With DFT (PBEsol), we obtain for CdPbTeO6 [P312] an average electron effective mass of 0.18 m0. With TASK, we obtain for Zn2HfSnO6 [P21/c] an average electron effective mass of 0.33 m0. Calculations on Fr2SeS2 [Cmc21] with DFT (PBEsol) yield an average electron effective mass of 0.57 m0. Calculations on Sn3PtS4Se2Te2 [Cm] with rVV10 (remark: doubtful: the gap is so narrow that the bands may be inverted) yield an average electron effective mass of 0.39 m0. Calculations on BaRa3F8 [Pm-3m] with r2SCAN-L yield an average electron effective mass of 0.47 m0. With N12, we obtain for Zn4S3Te [Cm] an average electron effective mass of 0.19 m0. With r2SCAN meta-GGA, we obtain for TiSi5C6 [P3m1] an average electron effective mass of 0.54 m0. Calculations on LaHBrI [R3m] with r2SCAN+D3(BJ) (remark: doubtful) yield an average electron effective mass of 1.52 m0. With PBEsol+D3(BJ), we obtain for BeCuGaTe3 [Cm] an average electron effective mass of 0.18 m0. With r2SCAN+D3(BJ), we obtain for Cu2TeBr6 [R-3] an average electron effective mass of 0.62 m0. With WC, we obtain for CsRbH2Br4 [I422] an average electron effective mass of 0.34 m0. With HLE17, we obtain for In4AlAs5 [I-4m2] (remark: doubtful: the gap is so narrow that the bands may be inverted) an average electron effective mass of 0.02 m0. With DFT (PBEsol), we obtain for Be2ZnCdTe4 [Pm] an average electron effective mass of 0.39 m0. With DFT (PBEsol), we obtain for Na2CuRhCl6 [R3] an average electron effective mass of 1.78 m0. With r2SCAN meta-GGA, we obtain for Li5Br4F [R-3m] an average electron effective mass of 0.65 m0. Calculations on CaO4Br2 [Ccce] with rVV10 yield an average electron effective mass of 0.65 m0. With DFT (PBEsol), we obtain for Cs2Li4PSb [Pmm2] an average electron effective mass of 0.25 m0. With DFT-LDA, we obtain for Hf3TeSe8 [R-3m] an average electron effective mass of 0.41 m0. With TASK, we obtain for Sr2ZnPAs [P21/m] an average electron effective mass of 0.65 m0. With rMS-RPBEl, we obtain for LiSr2AsO [P4/mmm] (remark: doubtful: the gap is so narrow that the bands may be inverted) an average electron effective mass of 0.21 m0. With DFT (PBEsol), we obtain for YCuSnS3 [P21/m] (remark: doubtful) an average electron effective mass of 0.53 m0. With r2SCAN meta-GGA, we obtain for HgZn4Se3Te2 [Imm2] an average electron effective mass of 0.09 m0. With TASK, we obtain for MgMoO4 [C2/c] an average electron effective mass of 4.06 m0. Calculations on LaCuSnS3 [P21/m] with DFT (PBEsol) yield an average electron effective mass of 1.16 m0. Calculations on ScInN2 [P4mm] with DFT (PBEsol) yield an average electron effective mass of 0.29 m0. Calculations on Ba2CaSbBr2Cl [P4/mmm] with HISS yield an average electron effective mass of 0.42 m0. With r2SCAN+D3(BJ), we obtain for K2SrOsO6 [Fm-3m] an average electron effective mass of 0.87 m0. With DFT (PBEsol), we obtain for InSnIBr2 [C2/m] an average electron effective mass of 0.36 m0. With GAM, we obtain for CuAgZnGeS4 [I-4] an average electron effective mass of 0.18 m0. Calculations on AgZnGaS3 [Cm] with DFT (PBEsol) yield an average electron effective mass of 0.14 m0. With rVV10, we obtain for CN2OS2 [P212121] an average electron effective mass of 2.34 m0. Calculations on InGaV2O8 [C2/m] with HSE06 hybrid DFT yield an average electron effective mass of 2.73 m0.